Simulation summary

Within PBEsol with a finer k-mesh on r²SCAN+rVV10 geometries, a shorted Hf0.5Zr0.5O2-based FeCAP (Pca21 phase, (001) orientation) with CoSi2(001) electrodes terminated by silicon (8 cation planes thick, ordered alloy, fluorite-type CoSi2 strained to fit the film, abrupt single-domain model, polarization counted from cubic fluorite, with 1/2 O added for each outermost cation at its top interface, at the top electrode) (remark: the same calculation in r2SCAN+rVV10 missed its lab check; the electrode is strained by up to 5.1%; includes any change in the interface's bonding) is found to have a change in electron Schottky barrier height on polarization reversal (P away from minus toward the electrode) of 1.29 eV.

a short-circuited Ru(0001)/HfO2(111)/Ru(0001) capacitor with a polar Pca2_1 film (6 cation planes thick, hcp Ru strained to fit the film, abrupt single-domain model, polarization counted from cubic fluorite, with 1/2 O removed for each outermost cation at its top interface, at the bottom electrode) was studied in TASK on r²SCAN+rVV10 geometries (remark: the same calculation in r2SCAN+rVV10 missed its lab check; includes any change in the interface's bonding), where its change in electron Schottky barrier height on polarization reversal (P away from minus toward the electrode) equals -0.33 eV.

Within PBEsol on r²SCAN+rVV10 geometries, a shorted capacitor of polar (Pca21) ZrO2 (001) between LaO-ended LaNiO3(001) electrodes (8 cation planes thick, cubic perovskite LaNiO3 strained to fit the film, abrupt single-domain model, polarization counted from cubic fluorite) (remark: the same calculation in r2SCAN+rVV10 missed its lab check; the electrode is strained by up to 5.7%; an electrode reconstructed; includes any change in the interface's bonding) is found to have a change in electron Schottky barrier height on polarization reversal (P away from minus toward the electrode) of 0.34 eV.

Within r²SCAN+rVV10, (001)-oriented polar orthorhombic HfO2 (space group Pca2_1) between short-circuited boron-terminated ZrB2(0001) electrodes (monodomain ferroelectric 8 cation layers thick, AlB2-phase ZrB2 strained to be commensurate with it, sharp interfaces, zero of polarization at cubic fluorite) (remark: this method missed its lab check; includes any change in the interface's bonding) is found to have a change in electron Schottky barrier height on polarization reversal (P away from minus toward the electrode) of -1.14 eV and an effective screening length of the electrodes of -0.075 angstrom.

a parallel-plate capacitor of wurtzite-type Al0.67Sc0.33N(0001) with both Mo(110) plates grounded (8 cation planes thick, ordered alloy with zigzag chains of the rarer cation, bcc Mo strained to fit the film, abrupt single-domain model, with 1/3 H added for each outermost cation at its top interface, at the top electrode) was studied in LDA on r²SCAN+rVV10 geometries (remark: the same calculation in r2SCAN+rVV10 missed its lab check; includes any change in the interface's bonding), where its change in electron Schottky barrier height on polarization reversal (P away from minus toward the electrode) equals -0.28 eV.

a shorted capacitor of tetragonal (P4mm) PbZr0.5Ti0.5O3 (001) between Al(001) electrodes (16 cation planes thick, ending in (Zr,Ti)O2 below and PbO above, ordered alloy, fcc Al strained to fit the film, abrupt single-domain model, at the bottom electrode) was studied in RPBE on r²SCAN+rVV10 geometries (remark: the same calculation in r2SCAN+rVV10 missed its lab check; an electrode reconstructed; carriers spilled into the film in r2SCAN+rVV10, so barriers and fields reflect a pinned band edge, not the interface; includes any change in the interface's bonding), where its change in electron Schottky barrier height on polarization reversal (P away from minus toward the electrode) equals -0.70 eV.

Within r²SCAN+rVV10, a shorted capacitor of wurtzite Al0.75Y0.25N (0001) between Co(0001) electrodes (8 cation planes thick, ordered alloy with zigzag chains of the rarer cation, hcp Co strained to fit the film, abrupt single-domain model) (remark: this method missed its lab check; includes any change in the interface's bonding) is found to have a change in electron Schottky barrier height on polarization reversal (P away from minus toward the electrode) of -0.30 eV and an effective screening length of the electrodes of -0.011 angstrom.

Within r²SCAN+rVV10, (001)-oriented polar orthorhombic HfO2 (space group Pca2_1) between short-circuited titanium-terminated TiN(111) electrodes (8 cation planes thick, rock-salt TiN strained to fit the film, abrupt single-domain model, polarization counted from cubic fluorite, with 1 O removed for each outermost cation at its top interface, at the bottom electrode) (remark: this method missed its lab check; electrons in the film probably pin an interface's barrier; includes any change in the interface's bonding) is found to have a change in electron Schottky barrier height on polarization reversal (P away from minus toward the electrode) of -0.26 eV.

Within TASK on r²SCAN+rVV10 geometries, a short-circuited Mo(110)/HfO2(001)/Mo(110) capacitor with a polar Pca2_1 film (8 cation planes thick, bcc Mo strained to fit the film, abrupt single-domain model, polarization counted from cubic fluorite, with 1/2 O removed and 1/2 N added for each outermost cation at its top interface, at the top electrode) (remark: the same calculation in r2SCAN+rVV10 missed its lab check; includes any change in the interface's bonding) is found to have a change in electron Schottky barrier height on polarization reversal (P away from minus toward the electrode) of 0.65 eV.

a shorted capacitor of tetragonal (P4mm) PbZr0.5Ti0.5O3 (001) between Ir-ended IrAl(001) electrodes (17 cation planes thick, ending in PbO, ordered alloy, CsCl-type IrAl strained to fit the film, abrupt single-domain model) was studied in spin-polarized r²SCAN+rVV10 on geometries relaxed without spin (remark: the same calculation in r2SCAN+rVV10 missed its lab check; the electrode is strained by up to 5.7%; includes any change in the interface's bonding), where its change in electron Schottky barrier height on polarization reversal (P away from minus toward the electrode) equals -0.16 eV.

a shorted capacitor of wurtzite Ga0.67Sc0.33N (0001) between B-ended TiB2(0001) electrodes (8 cation planes thick, ordered alloy with zigzag chains of the rarer cation, AlB2-type TiB2 strained to fit the film, single domain) was studied in r²SCAN+rVV10 (remark: this method missed its lab check; the electrode is strained by up to 5.3%; an electrode reconstructed; an interface reacted; includes any change in the interface's bonding), where its change in electron Schottky barrier height on polarization reversal (P away from minus toward the electrode) equals -0.94 eV and its effective screening length of the electrodes equals -0.034 angstrom.

a Pca2_1 Hf0.5Zr0.5O2(111) ferroelectric capacitor with Ir(111) electrodes under short-circuit boundary conditions (6 cation planes thick, ordered alloy, fcc Ir strained to fit the film, abrupt single-domain model, polarization counted from cubic fluorite, with 1/2 H added for each outermost cation at its top interface, at the bottom electrode) was studied in LDA on r²SCAN+rVV10 geometries (remark: the same calculation in r2SCAN+rVV10 missed its lab check; includes any change in the interface's bonding), where its change in electron Schottky barrier height on polarization reversal (P away from minus toward the electrode) equals -0.16 eV.

(0001)-oriented wurtzite-type Al0.86B0.14N between N-terminated WN(0001) electrodes at zero bias (8-cation-layer monodomain film, minority cations ordered in zigzag chains, sharp interfaces, NiAs-structure WN electrodes strained to the film lattice) was studied in LDA on r²SCAN+rVV10 geometries (remark: the same calculation in r2SCAN+rVV10 missed its lab check; the electrode is strained by up to 5.5%; an electrode reconstructed; includes any change in the interface's bonding), where its change in electron Schottky barrier height on polarization reversal (P away from minus toward the electrode) equals -0.44 eV.

a hexagonal wurtzite ZnO(0001) slab between the V-terminated (111) surfaces of two VN electrodes shorted together (single-domain model, film thickness of 8 cation planes, VN (rock salt) epitaxially strained to the film) was studied in PBEsol on r²SCAN+rVV10 geometries (remark: the same calculation in r2SCAN+rVV10 missed its lab check; an electrode reconstructed; an interface reacted; carriers spilled into the film in r2SCAN+rVV10, so barriers and fields reflect a pinned band edge, not the interface; includes any change in the interface's bonding), where its change in electron Schottky barrier height on polarization reversal (P away from minus toward the electrode) equals -0.95 eV.

a short-circuited Mo(110)/ZrO2(001)/Mo(110) capacitor with a polar Pca2_1 film (8 cation planes thick, bcc Mo strained to fit the film, abrupt single-domain model, polarization counted from cubic fluorite, with 1/2 F added for each outermost cation at its top interface, at the top electrode) was studied in PBEsol on r²SCAN+rVV10 geometries (remark: the same calculation in r2SCAN+rVV10 missed its lab check; includes any change in the interface's bonding), where its change in electron Schottky barrier height on polarization reversal (P away from minus toward the electrode) equals -0.10 eV.

(001)-oriented polar orthorhombic ZrO2 (space group Pca2_1) between short-circuited nitrogen-terminated VN(111) electrodes (film thickness 8 cation planes, misfit strain taken up by rock-salt VN, sharp interfaces, no domain walls, P measured from cubic fluorite) was studied in PBEsol with a finer k-mesh on r²SCAN+rVV10 geometries (remark: the same calculation in r2SCAN+rVV10 missed its lab check; the electrode is strained by up to 5.0%; an electrode reconstructed; includes any change in the interface's bonding), where its change in electron Schottky barrier height on polarization reversal (P away from minus toward the electrode) equals -0.84 eV.

Within r²SCAN+rVV10, a Pca2_1 Hf0.5Zr0.5O2(111) ferroelectric capacitor with Pt(111) electrodes under short-circuit boundary conditions (6 cation planes thick, ordered alloy, fcc Pt strained to fit the film, abrupt single-domain model, polarization counted from cubic fluorite, with 1/2 N added for each outermost cation at its top interface, at the top electrode) (remark: this method missed its lab check; an electrode reconstructed; includes any change in the interface's bonding) is found to have a change in electron Schottky barrier height on polarization reversal (P away from minus toward the electrode) of 0.75 eV and an effective screening length of the electrodes of 0.125 angstrom.

(001)-oriented polar orthorhombic Hf0.5Zr0.5O2 (space group Pca2_1) between short-circuited titanium-terminated TiN(111) electrodes (8 cation planes thick, ordered alloy, rock-salt TiN strained to fit the film, abrupt single-domain model, polarization counted from cubic fluorite, with Nb in place of the metal of the electrode's first plane at its top interface, at the bottom electrode) was studied in r²SCAN+rVV10 (remark: this method missed its lab check; includes any change in the interface's bonding), where its change in electron Schottky barrier height on polarization reversal (P away from minus toward the electrode) equals 0.62 eV and its effective screening length of the electrodes equals 0.050 angstrom.

a short-circuited Re(0001)/Hf0.5Zr0.5O2(001)/Re(0001) capacitor with a polar Pca2_1 film (d = 8 cation planes, ordered cation sublattice, hcp Re strained to be commensurate with the film, one domain, abrupt junctions, P referred to the cubic fluorite parent phase) was studied in RPBE on r²SCAN+rVV10 geometries (remark: the same calculation in r2SCAN+rVV10 missed its lab check; the electrode is strained by up to 5.5%; includes any change in the interface's bonding), where its change in electron Schottky barrier height on polarization reversal (P away from minus toward the electrode) equals -0.88 eV.

Within LDA on r²SCAN+rVV10 geometries, a PbZr0.5Ti0.5O3(001) thin-film capacitor (polar tetragonal P4mm phase) with Ni-terminated NiAl(001) electrodes at zero bias (short circuit) (16 cation planes thick, ending in (Zr,Ti)O2 below and PbO above, ordered alloy, CsCl-type NiAl strained to fit the film, abrupt single-domain model, at the bottom electrode) (remark: the same calculation in r2SCAN+rVV10 missed its lab check; carriers spilled into the film in r2SCAN+rVV10, so barriers and fields reflect a pinned band edge, not the interface; includes any change in the interface's bonding) is found to have a change in electron Schottky barrier height on polarization reversal (P away from minus toward the electrode) of 1.34 eV.

(001)-oriented polar orthorhombic ZrO2 (space group Pca2_1) between short-circuited tungsten-terminated WN(0001) electrodes (monodomain ferroelectric 8 cation layers thick, NiAs-phase WN strained to be commensurate with it, sharp interfaces, zero of polarization at cubic fluorite) was studied in r²SCAN+rVV10 (remark: this method missed its lab check; the electrode is strained by up to 6.8%; includes any change in the interface's bonding), where its change in electron Schottky barrier height on polarization reversal (P away from minus toward the electrode) equals -0.21 eV and its effective screening length of the electrodes equals -0.017 angstrom.

Within PBEsol on r²SCAN+rVV10 geometries, a short-circuited W(110)/HfO2(001)/W(110) capacitor with a polar Pca2_1 film (8 cation planes thick, bcc W strained to fit the film, abrupt single-domain model, polarization counted from cubic fluorite, with 1 O added for each outermost cation at its top interface, at the top electrode) (remark: the same calculation in r2SCAN+rVV10 missed its lab check; includes any change in the interface's bonding) is found to have a change in electron Schottky barrier height on polarization reversal (P away from minus toward the electrode) of 0.27 eV.

Within LDA on r²SCAN+rVV10 geometries, a Pca2_1 Hf0.5Zr0.5O2(111) ferroelectric capacitor with Rh(111) electrodes under short-circuit boundary conditions (6 cation planes thick, ordered alloy, fcc Rh strained to fit the film, abrupt single-domain model, polarization counted from cubic fluorite, with 1/2 N added for each outermost cation at its top interface, at the bottom electrode) (remark: the same calculation in r2SCAN+rVV10 missed its lab check; includes any change in the interface's bonding) is found to have a change in electron Schottky barrier height on polarization reversal (P away from minus toward the electrode) of -0.05 eV.

a short-circuited W(110)/Hf0.5Zr0.5O2(001)/W(110) capacitor with a polar Pca2_1 film (8 cation planes thick, ordered alloy, bcc W strained to fit the film, abrupt single-domain model, polarization counted from cubic fluorite, with 1/6 O removed for each outermost cation at its top interface, at the top electrode) was studied in TASK on r²SCAN+rVV10 geometries (remark: the same calculation in r2SCAN+rVV10 missed its lab check; includes any change in the interface's bonding), where its change in electron Schottky barrier height on polarization reversal (P away from minus toward the electrode) equals -0.42 eV.

a KNbO3(001) thin-film capacitor (polar tetragonal P4mm phase) with Ru-terminated RuAl(001) electrodes at zero bias (short circuit) (16 cation planes thick, ending in NbO2 below and KO above, CsCl-type RuAl strained to fit the film, abrupt single-domain model, at the bottom electrode) was studied in LDA on r²SCAN+rVV10 geometries (remark: the same calculation in r2SCAN+rVV10 missed its lab check; the electrode is strained by up to 5.8%; sensitive to the k-mesh; carriers spilled into the film in r2SCAN+rVV10, so barriers and fields reflect a pinned band edge, not the interface; includes any change in the interface's bonding), where its change in electron Schottky barrier height on polarization reversal (P away from minus toward the electrode) equals 0.71 eV.

(001)-oriented polar orthorhombic Hf0.5Zr0.5O2 (space group Pca2_1) between short-circuited tantalum-terminated TaN(111) electrodes (8 cation planes thick, ordered alloy, rock-salt TaN strained to fit the film, abrupt single-domain model, polarization counted from cubic fluorite, with 1/2 O removed and 1/2 F added for each outermost cation at its top interface, at the top electrode) was studied in LDA on r²SCAN+rVV10 geometries (remark: the same calculation in r2SCAN+rVV10 missed its lab check; an electrode reconstructed; includes any change in the interface's bonding), where its change in electron Schottky barrier height on polarization reversal (P away from minus toward the electrode) equals -0.32 eV.

Within r²SCAN+rVV10, a shorted capacitor of wurtzite Al0.67Sc0.33N (0001) on Pt(111) and under W-ended WN(0001) (8 cation planes thick, ordered alloy with zigzag chains of the rarer cation, fcc Pt and NiAs-type WN strained to fit the film, abrupt single-domain model, at the bottom electrode) (remark: this method missed its lab check; includes any change in the interface's bonding) is found to have a change in electron Schottky barrier height on polarization reversal (P away from minus toward the electrode) of -0.43 eV and an effective screening length of the electrodes of -0.017 angstrom.

Within LDA on r²SCAN+rVV10 geometries, a parallel-plate capacitor of wurtzite-type Ga0.67Sc0.33N(0001) with both Pd(111) plates grounded (tFE = 8 cation layers, ordered alloy (minority-cation zigzag chains), Pd (fcc) strained to the FE, abrupt interfaces, single domain) (remark: the same calculation in r2SCAN+rVV10 missed its lab check; includes any change in the interface's bonding) is found to have a change in electron Schottky barrier height on polarization reversal (P away from minus toward the electrode) of 0.16 eV.

Within PBEsol with a finer k-mesh on r²SCAN+rVV10 geometries, a short-circuited Pd(111)/ZrO2(001)/Pd(111) capacitor with a polar Pca2_1 film (8-cation-layer monodomain film, abrupt interfaces, face-centered cubic palladium strained to match, cubic fluorite as the polarization reference) (remark: the same calculation in r2SCAN+rVV10 missed its lab check; the electrode is strained by up to 5.9%; includes any change in the interface's bonding) is found to have a change in electron Schottky barrier height on polarization reversal (P away from minus toward the electrode) of -0.64 eV.

a shorted capacitor of wurtzite Al0.67Sc0.33N (0001) between Ti-ended TiN(111) electrodes (8 cation planes thick, ordered alloy with zigzag chains of the rarer cation, rock-salt TiN strained to fit the film, abrupt single-domain model, with Pt in place of the metal of the electrode's first plane at its top interface, at the bottom electrode) was studied in RPBE on r²SCAN+rVV10 geometries (remark: the same calculation in r2SCAN+rVV10 missed its lab check; the electrode is strained by up to 5.6%; an electrode reconstructed; includes any change in the interface's bonding), where its change in electron Schottky barrier height on polarization reversal (P away from minus toward the electrode) equals -0.94 eV.

(0001)-oriented wurtzite-type Al0.86Sc0.14N between Mo-terminated MoN(0001) electrodes at zero bias (8-cation-layer monodomain film, minority cations ordered in zigzag chains, sharp interfaces, NiAs-structure MoN electrodes strained to the film lattice) was studied in PBEsol with a finer k-mesh on r²SCAN+rVV10 geometries (remark: the same calculation in r2SCAN+rVV10 missed its lab check; includes any change in the interface's bonding), where its change in electron Schottky barrier height on polarization reversal (P away from minus toward the electrode) equals -0.57 eV.

Within PBEsol on r²SCAN+rVV10 geometries, a PbTiO3(001) thin-film capacitor (polar tetragonal P4mm phase) with Ni-terminated NiAl(001) electrodes at zero bias (short circuit) (16 cation planes thick, ending in TiO2 below and PbO above, CsCl-type NiAl strained to fit the film, abrupt single-domain model, at the bottom electrode) (remark: the same calculation in r2SCAN+rVV10 missed its lab check; carriers spilled into the film in r2SCAN+rVV10, so barriers and fields reflect a pinned band edge, not the interface; includes any change in the interface's bonding) is found to have a change in electron Schottky barrier height on polarization reversal (P away from minus toward the electrode) of 1.28 eV.